Compound	System	Method	Remark	Result
Ge(110) with a monolayer of H (one on each outermost Ge atom)	etch step (*Ge)(*GeH)2Ge(NH2) + H2O(g) → (*Ge)(*GeH)Ge(NH2)(OH) + *GeH2 (H2O breaking the Ge-Ge chain bond), supercell cross-section 1.36 nm²	transition-state theory on HSE06-D3(BJ)//r2SCAN+rVV10 with a ωB97M-V cluster correction	r2SCAN+rVV10 missed its lab check on barriers	log10 of the forward rate per vacant site (s⁻¹) from the gas at a reactant partial pressure of 1 Torr and 25 °C -32.0; log10 of the forward rate per vacant site (s⁻¹) from the gas at a reactant partial pressure of 1 Torr and 250 °C -17.6; log10 of the forward rate per vacant site (s⁻¹) from the gas at a reactant partial pressure of 1 Torr and 600 °C -9.9; log10 of the rate constant in s⁻¹ for reaction from the adsorbed state at 25 °C -27.5; log10 of the rate constant in s⁻¹ for reaction from the adsorbed state at 250 °C -11.2; log10 of the rate constant in s⁻¹ for reaction from the adsorbed state at 600 °C -2.5
α-cristobalite SiO2(101) at a hydroxyl coverage of 4.9 nm⁻² (one OH per silanol Si)	reaction O-SiHMe(OEt)* + H2O → O-SiHMe(OH)* + EtOH (co-reactant's ligand exchange; following O-H* + SiHMe(OEt)2 → O-SiHMe(OEt)* + EtOH; the grafted Si is bonded to one O of the surface), slab area 1.63 nm² per cell	transition-state theory on HSE06-D3(BJ)//r2SCAN+rVV10 with a CCSD(T) cluster correction	r2SCAN+rVV10 missed its lab check on barriers; a higher saddle may lie on the way	log10 of the gas-surface reaction rate per available site (s⁻¹) at a reactant partial pressure of 1 Torr and 100 °C -8.3; log10 of the gas-surface reaction rate per available site (s⁻¹) at a reactant partial pressure of 1 Torr and 200 °C -6.5; log10 of the gas-surface reaction rate per available site (s⁻¹) at a reactant partial pressure of 1 Torr and 300 °C -5.3; log10 of the gas-surface reaction rate per available site (s⁻¹) at a reactant partial pressure of 1 Torr and 400 °C -4.5; log10 of the rate constant (s⁻¹) for reaction from the adsorbed state at 100 °C -6.3; log10 of the rate constant (s⁻¹) for reaction from the adsorbed state at 200 °C -2.6
Si(110) with a monolayer of H (one on each outermost Si atom)	etch step (*Si)(*SiH)2Si(NH2) + H2O(g) → (*Si)(*SiH)Si(NH2)(OH) + *SiH2 (H2O breaking the Si-Si chain bond), supercell cross-section 1.25 nm²	transition-state theory on HSE06-D3(BJ)//r2SCAN+rVV10	r2SCAN+rVV10 missed its lab check on barriers	log10 of the forward rate per vacant site (s⁻¹) from the gas at a reactant partial pressure of 1 Torr and 25 °C -31.9; log10 of the forward rate per vacant site (s⁻¹) from the gas at a reactant partial pressure of 1 Torr and 250 °C -17.5; log10 of the forward rate per vacant site (s⁻¹) from the gas at a reactant partial pressure of 1 Torr and 600 °C -9.7; log10 of the rate constant in s⁻¹ for reaction from the adsorbed state at 25 °C -26.6; log10 of the rate constant in s⁻¹ for reaction from the adsorbed state at 250 °C -10.7
non-crystalline Si3N4 with surface concentrations [NH2] = 4.3 nm⁻² and [NH] = 4.3 nm⁻²	etch step (*N)SiF3 + HF(g) → *NH + SiF4(g) (HF breaking the last Si-N back bond; once the site has reacted with 2 HF), Si site with initial Si-F bond lengths of 1.58, 1.58 and 1.58 Å and Si-N of 1.67 Å, cleavage of the 1.67 Å bond, 1.16 nm² surface cell	transition-state theory on r2SCAN+rVV10	this method missed its lab check on barriers; a higher saddle may lie on the way; its edge-sharing tetrahedra may be unusually reactive; one patch of a glass that a learned potential made; one site of one small amorphous model; the surface is metastable, as it has a lower form	log10 of the forward rate per vacant site (s⁻¹) from the gas at a reactant partial pressure of 1 Torr and 250 °C -2.2; log10 of the forward rate per vacant site (s⁻¹) from the gas at a reactant partial pressure of 1 Torr and 600 °C -0.4; log10 of the rate constant in s⁻¹ for reaction from the adsorbed state at 25 °C -9.3; log10 of the rate constant in s⁻¹ for reaction from the adsorbed state at 250 °C 0.1; log10 of the rate constant in s⁻¹ for reaction from the adsorbed state at 600 °C 5.1